DFT results

## La$_{2}$(SO$_{4}$)$_{3}$ [C2/c]
r²SCAN results
number of electrons in occupied 5d states per La atom: 1.0
occupied La 5d band centre relative to the VBM: -4.02 eV
number of electrons in occupied 4f states per La atom: 0.2
occupied La 4f band centre relative to the VBM: -2.41 eV
number of electrons in occupied 3p states per S atom: 1.2
occupied S 3p band centre relative to the VBM: -6.02 eV

## Ba$_{4}$MgAu [P$\bar{1}$]
r²SCAN results
number of electrons in occupied 5p states per Ba atom: 6.0
occupied Ba 5p band centre relative to the VBM: -14.55 eV
number of electrons in occupied 5d states per Au atom: 9.8
occupied Au 5d band centre relative to the VBM: -4.65 eV

## Rb$_{2}$Eu(CO$_{3}$)$_{2}$ [R$\bar{3}$m]
r²SCAN results
number of electrons in occupied 4p states per Rb atom: 6.0
occupied Rb 4p band centre relative to the VBM: -13.42 eV
number of electrons in occupied 5d states per Eu atom: 0.8
occupied Eu 5d band centre relative to the VBM: -7.78 eV
number of electrons in occupied 4f states per Eu atom: 7.0
occupied Eu 4f band centre relative to the VBM: -0.09 eV

## Y2Pt2In [P4/mbm]
r²SCAN results
number of electrons in occupied 5p states per In atom: 2.3
mean energy of the filled indium 5p states measured from the Fermi level: -2.48 eV